Simulation summary

Q: What does LAK on r2SCAN geometries give for ZnSe (space group F-43m) doped with 6.9×10²⁰ cm⁻³ Cu occupying 3.12% of the Zn sublattice (periodic dopants in the neutral charge state, lattice vectors of the r2SCAN-relaxed undoped host, spin-orbit effects omitted) (remark: not checked against measurements; its carriers are neither clearly free nor bound; the valence band edge is ill-defined)?
A: The majority-spin Cu d level centre in the valence band, measured from the valence-band maximum is -0.24 eV, the bottom of the majority-spin Cu d level in the valence band (above the valence band edge) is -0.53 eV, the top of the Cu d level in the VB, majority spin, relative to the VBM is -0.09 eV, the fractional occupation of the majority-channel Cu d level in the valence band is 100 % and the share on Cu of the majority-spin Cu d level in the valence band is 31 %.

Task: estimate the dielectric-dependent r2SCAN hybrid on r2SCAN geometries result for V on Si's site at the perfect 60° dislocation in Si (space group Fd-3m) (Burgers vector 1/2⟨110⟩, line along ⟨110⟩, glide plane (111), core structure: glide set, with a 5/7 ring and its core atoms paired along the line, one defect per 15.4 Å of line) (remark: the same calculation in r2SCAN missed its lab check).
Answer: binding energy to the dislocation (positive = attractive) for a mid-gap Fermi level, charge state 0 at the core and -1 in the bulk 1.14 eV

Q: What does r2SCAN+rVV10 give for OH/H-terminated GaN(10-10) (OH on every top Ga, H on every top N) with 6.1 HF nm⁻² adsorbed (periodic surface cell, 0.99 nm² in area) (remark: a rebuilt layer, which a real surface needn't reach)?
A: The VBM of the upper half of the slab vs. vacuum is -5.98 eV and the lowest unoccupied state in the upper half of the slab, referenced to the vacuum level is -3.10 eV.

Task: estimate the r2SCAN on r2SCAN+rVV10 geometries result for a C atom (in a molecule with no bond to the surface; bonded to H and 2 C) of intact adsorbed 2,2,6,6-tetramethyl-3,5-heptanedione (enol) on α-cristobalite SiO2(101) with 2.4 OSiMe3 and 2.4 OH per nm² (coverage 0.61 per nm²) (remark: one of several forms of this termination).
Answer: net Bader charge of the carbon atom in the ground state -0.07 e, net Bader charge of the core-ionized carbon atom, core-hole charge included -1.27 e and increase in the adsorbate's Bader electron population with the core hole (an overestimate of the charge transfer) 0.06